Calculated properties

According to r2SCAN, ZrTe4 in #141 has a ρ of 6.37 g/cc, a ΔE vs. competing phases of 215 meV per atom, an energy of cohesion of 3.42 eV/atom and a density of states at the Fermi energy of 0.61 per eV per atom.
At the r2SCAN level, Nb5Ge3C in #193 shows a ρ of 8.36 g/cc, a ΔE vs. competing phases of -10 meV per atom, an energy of cohesion of 6.32 eV/atom and a density of states at the Fermi energy of 0.38 per eV per atom.
According to r2SCAN, Fe13Ga3 in #38 has a ρ of 8.02 g/cc, a ΔE vs. competing phases of 15 meV per atom, an energy of cohesion of 4.40 eV/atom and a density of states at the Fermi energy of 0.56 per eV per atom.
According to r2SCAN, ZrNbTc in #129 has a ρ of 8.69 g/cc, a ΔE vs. competing phases of 14 meV per atom and a density of states at the Fermi energy of 0.80 per eV per atom.
At the r2SCAN level, SrSn3S4 in #160 shows a ρ of 4.32 g/cc, a ΔE vs. competing phases of 35 meV per atom and an energy of cohesion of 3.88 eV/atom.
According to r2SCAN, BiGaO3 in #54 has a ρ of 7.77 g/cc, a ΔE vs. competing phases of 16 meV per atom and an energy of cohesion of 4.38 eV/atom.
At the r2SCAN+rVV10 level, CuPt-ordered GaAlAs2 shows a ρ of 4.52 g/cc, a ΔE vs. competing phases of 3 meV per atom and an energy of cohesion of 3.75 eV/atom.
At the r2SCAN level, CsRb2Au7 in #38 shows a ρ of 10.00 g/cc, a ΔE vs. competing phases of -1 meV per atom, an energy of cohesion of 2.91 eV/atom and a density of states at the Fermi energy of 0.22 per eV per atom.
At the r2SCAN+rVV10 level, InAlSe3 in P61 shows a ρ of 4.74 g/cc, a ΔE vs. competing phases of -13 meV per atom and an energy of cohesion of 3.75 eV/atom.
According to r2SCAN, Hf2TcAl in Fm-3m has a ρ of 11.13 g/cc, a ΔE vs. competing phases of 101 meV per atom, an energy of cohesion of 6.09 eV/atom and a density of states at the Fermi energy of 0.38 per eV per atom.
At the r2SCAN level, γ-CuTi-type ZrAg shows a ρ of 8.26 g/cc, a ΔE vs. competing phases of -27 meV per atom, an energy of cohesion of 4.40 eV/atom and a density of states at the Fermi energy of 0.55 per eV per atom.
At the revTPSS level, Nb5Ga3 in #140 shows a ρ of 8.45 g/cc and a density of states at the Fermi energy of 0.58 per eV per atom.
At the r2SCAN+rVV10 level, NaPb4S5 in I4/m shows a ρ of 6.78 g/cc, a ΔE vs. competing phases of 11 meV per atom, an energy of cohesion of 3.61 eV/atom and a density of states at the Fermi energy of 0.36 per eV per atom.
According to r2SCAN, orthorhombic SrNi2P2 has a ρ of 5.43 g/cc, a ΔE vs. competing phases of 8 meV per atom, an energy of cohesion of 4.43 eV/atom and a density of states at the Fermi energy of 0.55 per eV per atom.
According to r2SCAN+rVV10, Cu2CdSnTe4 in I-42m has a ρ of 6.07 g/cc, a ΔE vs. competing phases of 12 meV per atom and an energy of cohesion of 3.13 eV/atom. As measured, it has a density of 6.1318 g/cm³ (tetragonal, calculated from lattice parameters, X-ray diffraction).
At the r2SCAN+rVV10 level, TaReSi in #189 shows a ρ of 14.94 g/cc, a ΔE vs. competing phases of 20 meV per atom, an energy of cohesion of 7.59 eV/atom and a density of states at the Fermi energy of 0.72 per eV per atom.